DFT results

compound & symmetry & case & functional & remark & result \\
\hline
ordered Si0.5Ge0.5SSe & P1, #1 & - & PET-OMAD-S+D3(BJ) (machine-learned potential) & - & volume 22.4 Å³/atom \\
GeSi3O8 & Cmmm & neutral Si vacancy (site 2 of 2), 24-atom cell, from the pure elements & DFT-LDA & doubtful: it includes the strain energy of another functional's geometry & formation energy 14.87 eV \\
(10-10) TiSiC2 surface & P63mc, #186 & 13.8 Å thick film & DFT-LDA & - & ionization potential 3.56 eV \\
ordered PbGe0.5Si0.5O4 & C2/m, #12 & - & PBE0@PBE & - & theoretical band gap 0.30 eV \\